Compound, System, Functional, Remark, Result
"Ge(100)-(2×1) with every dimer capped by one OH and one H, the OH groups aligned on one side of the row", "surface Ge atom (bonded to 3 Ge, and to Cl of the adsorbate; 1.7 Å below the adsorbate-free surface's top heavy atom) beside reacted HfCl4 (split into Cl3HHfO (with OH from the slab, on O) and Cl (on Ge)), coverage 0.78 per nm²", r2SCAN ΔSCF on r2SCAN+rVV10 geometries, "its lab check passed, but had no case like this; a 3p hole stands in for the 3d one; other products may be lower", "core-level Ge 3d5/2 binding energy (from the vacuum level of the adsorbate-free surface, calibrated to one measured line) 34.49 eV; core-level Ge 3d5/2 binding-energy shift (relative to the substrate's own line) 0.65 eV; initial-state part of the Ge 3d5/2 shift (relative to the substrate's own line) 0.46 eV; final-state (screening) part of the Ge 3d5/2 shift (relative to the substrate's own line) 0.19 eV"
clean Cu(111), "Ge atom (in GeH3; bonded to 3 H, and to 3 Cu of the surface) of the adsorbed product of the step GeH4 → GeH3* + H*, coverage 1.14 per nm²", PBEsol ΔSCF on r2SCAN+rVV10 geometries, "its lab check passed, but had no case like this; a 3p hole stands in for the 3d one; the product may have lower forms", "core-level Ge 3d5/2 binding energy (from the Fermi level, calibrated to one measured line) 29.36 eV"
"uncovered (100) face of Si0.5Ge0.5, reconstructed into asymmetric dimers with primitive (2×2) periodicity", "surface Ge atom (bonded to Si and 3 Ge, and to W of the adsorbate; 1.7 Å below the adsorbate-free surface's top heavy atom) beside reacted WF6 (split into F5W (on Ge and Si) and F (on Si)), coverage 0.82 per nm²", HSE06 ΔSCF on r2SCAN+rVV10 geometries, "its lab check passed, but had no case like this; one random arrangement of the alloy; a 3p hole stands in for the 3d one; other products may be lower; less sure, as electrons probably drifted into a level that the hole pulls down", "core-level Ge 3d5/2 binding energy (from the vacuum level of the adsorbate-free surface, calibrated to one measured line) 34.13 eV; core-level Ge 3d5/2 binding-energy shift (relative to the substrate's own line) 0.19 eV"